DFT results

rev-vdW-DF2 predicts that an ultrathin sheet of SnGeSSe (P21/m, No. 11) (layer count 1) has a valence band maximum below the vacuum level of 4.96 eV. HSE06@PBE predicts that a (11-20)-oriented surface of BaSrF4 (R-3m, No. 166) (8.6 Å thick) has a valence band maximum below the vacuum level of 8.26 eV. DFT (r2SCAN) gives the (110) surface of CuPN2 (I-42d) (9.3 Å film) a valence band maximum below the vacuum level of 5.62 eV. DFT (LDA) gives an ultrathin sheet of α-Hg2MoO4 (number of layers: 2) a valence band maximum below the vacuum level of 6.58 eV. DFT-PBEsol gives a (010)-oriented surface of Ba2Bi2O2Se3 (C2/m, No. 12) (8.3 Å thick) a valence band maximum below the vacuum level of 4.44 eV. DFT-PBEsol gives neutral V(F) (site 4 of 4) in a sheet of BaPbSn2F8 (24-atom simulation cell) (remark: doubtful) a valence band maximum below the vacuum level of 3.29 eV. r2SCAN+D3(BJ) gives the (11-20) surface of Zn2SeTe (P3m1) (6.3 Å film) a valence band maximum below the vacuum level of 5.89 eV. DFT-PBE predicts that a (001)-oriented surface of YNbO4 (P2/c, No. 13) (10.6 Å thick) has a valence band maximum below the vacuum level of 7.19 eV. DFT (LDA) gives a (100)-oriented surface of SnGe3 (Pmn21, No. 31) (H-passivated thin film, t = 8.4 Å) a valence band maximum below the vacuum level of 4.80 eV. DFT-PBEsol gives a (100)-oriented surface of TiWO5 (Pmn21, No. 31) (7.6 Å thick) a valence band maximum below the vacuum level of 6.97 eV. r2SCAN+D3(BJ) gives an ultrathin sheet of AlCl3 (C2/m, No. 12) (number of layers: 2) a valence band maximum below the vacuum level of 8.20 eV. r2SCAN+rVV10 predicts that an ultrathin sheet of beta-InSe (P63/mmc, No. 194) (number of layers: 2) has a valence band maximum below the vacuum level of 5.95 eV. PBE+D3(BJ) predicts that an ultrathin sheet of AuCuO4F2 (C2, No. 5) (layer count 1) has a valence band maximum below the vacuum level of 7.00 eV. r2SCAN+D3(BJ) gives an ultrathin sheet of WMoS2Te2 (Cm, No. 8) (layer count 1) (remark: doubtful) a valence band maximum below the vacuum level of 5.95 eV. HSE06@PBE predicts that a (0001) thin film of Si3N4 (~7 Å thick) has a valence band maximum below the vacuum level of 6.68 eV. revPBE+D3(BJ) predicts that the (11-20) surface of wurtzite InN (P63mc) (5.3 Å film) has a valence band maximum below the vacuum level of 5.07 eV. DFT-PBE predicts that a (110)-oriented surface of Pb5SeTe4 (I4/mmm, No. 139) (12.8 Å thick) has a valence band maximum below the vacuum level of 4.51 eV. AM05 gives a (001)-oriented surface of alpha-PbF2 (11.7 Å thick) a valence band maximum below the vacuum level of 6.31 eV. DFT-PBEsol gives the (100) surface of ZrO2 (Pca21) (8.0 Å film) a valence band maximum below the vacuum level of 7.18 eV. DFT-PBEsol predicts that a (11-20)-oriented surface of Ga2AlAsSb2 (P3m1, No. 156) (8.5 Å thick) has a valence band maximum below the vacuum level of 4.80 eV. DFT-PBEsol gives a (001)-oriented surface of AgReO4 (I41/a, No. 88) (8.5 Å thick) a valence band maximum below the vacuum level of 7.12 eV. revPBE+D3(BJ) gives the (10-10) surface of Mg4PBr5 (P-62m) (13.6 Å film) a valence band maximum below the vacuum level of 5.85 eV. DFT (r2SCAN) predicts that an ultrathin sheet of AsPTe3 (C2/m, No. 12) (number of layers: 2) has a valence band maximum below the vacuum level of 4.58 eV. DFT (r2SCAN) predicts that a (11-20)-oriented surface of HgCdSTe (R3m, No. 160) (8.9 Å thick) has a valence band maximum below the vacuum level of 5.58 eV.